Calculated properties

Formula  Space group  Theory  Result
MgRuF6  R-3  r2SCAN meta-GGA  electron effective mass along [001] 21 m₀
BaFeSi4O10  P4/ncc  r²SCAN+U  in-plane (ab) electron effective mass 0.52 m₀; electron effective mass along [001] 0.61 m₀
ordered Ga0.2Al0.8P  Imm2  r2SCAN meta-GGA  m_e* along b 0.35 m₀; effective electron mass in the a direction 0.35 m₀; electron effective mass along [001] 0.35 m₀
K2CeBiSe4  P2/m  r²SCAN+rVV10  m_e* along b 0.20 m₀; m_e* at 4° from the (100) plane normal 0.65 m₀; conduction-band effective mass at 4° from the c axis 1.5 m₀
Cm2WN4  Fddd  r2SCAN meta-GGA  effective electron mass in the a direction 0.28 m₀; m_e* along b 0.47 m₀; electron effective mass along [001] 0.56 m₀
MgFe2I8  C2/m  r²SCAN+U+rVV10  m_e* along b 2.2 m₀; m_e* at 26° from [10−1] 10 m₀; m_e* at 13° from [101] 11 m₀
RaSrP6  Cm  r2SCAN meta-GGA  conduction-band effective mass at 8° from the c axis 0.22 m₀; m_e* along b 0.24 m₀; m_e* at 8° from the (100) plane normal 0.36 m₀
Na2Co2F7  C2/m  r²SCAN+U  effective electron mass in the a direction 5.4 m₀; m_e* along b 16 m₀
Cu2MnSnTeSe3  Cm  r²SCAN+rVV10  conduction-band effective mass at 5° from the c axis 0.091 m₀; m_e* along b 0.13 m₀; m_e* at 5° from the (100) plane normal 0.14 m₀
KBe4P3  P4/mmm  r2SCAN meta-GGA  in-plane (ab) electron effective mass 0.33 m₀; electron effective mass along [001] 0.91 m₀
Ba2CuTeO6  I4/mmm  r2SCAN meta-GGA  in-plane (ab) electron effective mass 1.6 m₀; electron effective mass along [001] 9.5 m₀
Cs3Pb2MgBr9  P-3m1  r²SCAN+rVV10  in-plane (ab) electron effective mass 0.30 m₀; electron effective mass along [001] 0.63 m₀